Co5Si (P4/mmm), (110)-oriented surface, 3.6 Å film | GGA-PBEsol | work function Φ 4.75 eV
CrTiC (R3m), (11-20)-oriented surface, 7.4 Å film | WC | work function Φ 3.36 eV
NiFeY2Ge4 (Amm2), (010)-oriented surface, 8.2 Å film | r²SCAN (remark: doubtful: the cells may differ in a second way, such as a distortion that only some of them made, so their differences needn't come from the stated change) | work function Φ 3.92 eV
Mo3TaTi2 (P4mm), (110)-oriented surface, 6.7 Å film | GGA-PBEsol | work function Φ 4.65 eV
Zn2AgPd (Fm-3m), (110)-oriented surface, 4.3 Å film | GGA-PBEsol | work function Φ 4.33 eV
tungsten digermanide (I4/mmm), (101)-oriented surface, 12.3 Å film | r²SCAN | work function Φ 4.93 eV
Au2InSb (P-6m2), (11-20)-oriented surface, 6.5 Å film | DFT-LDA | work function Φ 4.66 eV
Sn3YLa4 (I4/mcm), (101)-oriented surface, 5.6 Å film | HISS | work function Φ 3.06 eV
Al3AgTi2 (P3m1), (11-20)-oriented surface, 5.8 Å film | r²SCAN | work function Φ 3.86 eV
Ga3RhSc2 (P63/mmc), (10-10)-oriented surface, 13.6 Å film | r²SCAN+rVV10 | work function Φ 3.56 eV
Cu8Ge (I4/mmm), (100)-oriented surface, 3.8 Å film | vdW-DF3-opt1 | work function Φ 4.48 eV
Ni3CaSb2 (C2/m), (100)-oriented surface, 21.3 Å film | r²SCAN | work function Φ 4.03 eV
Cu3Ag5 (I4mm), (100)-oriented surface, 5.9 Å film | GGA-PBEsol | work function Φ 4.51 eV
GaIrSrBa (R3m), (11-20)-oriented surface, 4.3 Å film | HSEsol+SOC | work function Φ 2.50 eV
Sc5FeZn4 (P4/mmm), (110) surface, 9.1 Å film | GGA-PBEsol | work function Φ 3.78 eV
Ni2TiHf (R-3m), (11-20)-oriented surface, 4.1 Å film | HSEsol | work function Φ 3.69 eV
AgAuScY (F-43m), (110)-oriented surface, 4.9 Å film | HISS | work function Φ 3.45 eV
CrRuIrGa (F-43m), (110) surface, 6.3 Å film | GGA-PBEsol (remark: not the ground state) | work function Φ 4.80 eV
Pt2Fe (I4/mmm), (110)-oriented surface, 9.6 Å film | HSEsol | work function Φ 5.01 eV
Ga2NiBa (Cmcm), (001)-oriented surface, 3.5 Å film | GGA-PBEsol | work function Φ 3.38 eV
YNiGe3 (Cmmm), (100) surface, 6.1 Å film | HISS | work function Φ 4.41 eV
SnScTe (P4/nmm), (101)-oriented surface, 11.1 Å film | r²SCAN (remark: doubtful) | work function Φ 4.75 eV
Sc2C (P-3m1), (11-20) surface, 9.9 Å film | HSEsol | work function Φ 3.03 eV
ZnRu4V3 (R-3m), (11-20)-oriented surface, 4.2 Å film | HSE | work function Φ 4.73 eV